Computed values

* amorphous SiO2 with 4.1 OH per nm², reaction O-H* + RuCpEt(CO)2 → O-RuEt(CO)2* + CpH (RuCpEt(CO)2 = dicarbonyl(cyclopentadienyl)(ethyl)ruthenium) at a full inhibitor layer of bis(dimethylamino)dimethylsilane (bound by SiMe2(NMe2)2 + H* → SiC4H12N* + C2H7N; 2.1 per nm²), 1.45 nm² cell: r²SCAN+rVV10 (remark: an unconfirmed saddle; one patch of a glass that a learned potential made; the slab has a lower form) Bader atomic charge of the O atom taking part in the reaction, at the transition state -1.46 e, Bader atomic charge of the H atom taking part in the reaction, at the transition state 0.39 e, Bader atomic charge of the Ru atom taking part in the reaction, at the transition state 0.97 e, Bader atomic charge of the C atom taking part in the reaction, at the transition state -0.15 e
* amorphous HfO2 with 6.7 OH per nm², reaction O-H* + Hf(NMe2)4 → O-Hf(NMe2)3* + HNMe2 (Hf(NMe2)4 = tetrakis(dimethylamido)hafnium) at a full inhibitor layer of butanoic acid (bound by nPrCOOH + OH* → C4H7O2* + H2O; 5.0 per nm²), less one molecule per cell,, 1.19 nm² cell: r²SCAN+rVV10 (remark: a surface atom is drawn up, over an unknown barrier; an unconfirmed saddle; one patch of a glass that a learned potential made) Bader atomic charge of the O atom taking part in the reaction, at the transition state -1.33 e, Bader atomic charge of the H atom taking part in the reaction, at the transition state 0.56 e, Bader atomic charge of the Hf atom taking part in the reaction, at the transition state 2.50 e, Bader atomic charge of the N atom taking part in the reaction, at the transition state -1.25 e
* disordered RuO2 layer on Ru(0001), with 3.8 OH per nm² (a model of ruthenium's native oxide), reaction C4H12NOSi* + H2 → C4H13NOSi + H* at a full inhibitor layer of bis(dimethylamino)dimethylsilane (bound by SiMe2(NMe2)2 + H* → SiC4H12N* + C2H7N; 1.9 per nm²), simulation cell cross-section 1.57 nm²: r²SCAN+rVV10 (remark: one patch of a glass that a learned potential made; the reference surface relaxed to a lower form; the surface rearranged as it relaxed) Bader atomic charge of the O atom taking part in the reaction, at the transition state -1.32 e
* amorphous Al2O3 surface with an OH density of 7.2 nm⁻², reaction [C8H18O3P]* + Mo(CO)6 → [C8H18O3P]Mo(CO)5* + CO at a full inhibitor layer of octylphosphonic acid (bound by OctPO3H2 → OctPO3H2*; 4.5 per nm²), less one molecule per cell,, simulation cell cross-section 1.11 nm²: r²SCAN+rVV10 (remark: one patch of a glass that a learned potential made; the reference layer relaxed to a lower form; the slab has a lower form) Bader atomic charge of the O atom taking part in the reaction, at the transition state -1.54 e, Bader atomic charge of the Mo atom taking part in the reaction, at the transition state 1.47 e, Bader atomic charge of the C atom taking part in the reaction, at the transition state 1.15 e
* OH-terminated a-MoO3 (4.1 OH/nm²) as a model for molybdenum native oxide, reaction O-[C3H9Si]* + MoCl5 → O-MoCl4* + [C3H9Si]Cl at a full inhibitor layer of (dimethylamino)trimethylsilane (bound by SiMe3(NMe2) + H* → SiC3H9* + C2H7N; 2.7 per nm²), less one molecule per cell,, simulation cell cross-section 1.46 nm²: r²SCAN+rVV10 (remark: may be too low, as electrons probably enter the slab's coarsely sampled conduction band; one patch of a glass that a learned potential made) Bader atomic charge of the O atom taking part in the reaction, at the transition state -1.14 e, Bader atomic charge of the Si atom taking part in the reaction, at the transition state 2.84 e, Bader atomic charge of the Mo atom taking part in the reaction, at the transition state 2.19 e, Bader atomic charge of the Cl atom taking part in the reaction, at the transition state -0.57 e